1. electron-impact dissociative attachment of TaF$_{3}$ gas forming TaF$_{2}$ and F⁻: B2GP-PLYP-D3(BJ)//ωB97X-D3(BJ) (remark: not checked against measurements; a ground state's spin is unsure) thermodynamic threshold (T = 0 K) 3.25 eV
2. bare CoSi2(111), ending in a Si-Co-Si trilayer, F atom (bonded to Si of the surface) of reacted BF3 (split into BF2 (on Co) and F (on Si)), coverage 0.91 per nm²: RPBE ΔSCF on r²SCAN+rVV10 geometries (remark: not checked against measurements; other products may be lower) F 1s binding energy shift relative to F bonded to B in gas-phase BF$_{3}$ (work function of the adsorbate-free surface added) -5.04 eV
3. polar orthorhombic HfO$_{2}$ (Pca2$_{1}$), $\mathrm{F_{O}}$ defect, O site type: 3 × Hf at mean 2.10 Å, spin polarization 0 μB at q = +1 and 1 μB at q = 0: DD-r²SCAN (remark: one charge is never the lowest (negative U)) offset ΔQ of the potential energy curve minima for charge states +1 and 0 2.98 amu^½ Å, peak atomic displacement for the +1/0 charge-state pair 0.23 Å
4. Ru(0001)-(2×2) with 0.25 ML of O in hcp sites, C atom (in C6H18N3Ti; bonded to 3 H and N; one of 6 alike) of the adsorbed product of the step Ti(NMe2)4 → Ti(NMe2)3* + NMe2*, θ = 0.99 nm⁻²: PBEsol ΔSCF on r²SCAN+rVV10 geometries (remark: not checked against measurements; the product may have lower forms; the hole is probably overscreened in this small cell; a charge-transfer final state, so the main line may lie higher) C 1s BE shift vs. C bonded to 3 H and N in Ti(NMe2)4(g) (adsorbate-free surface WF added) 0.41 eV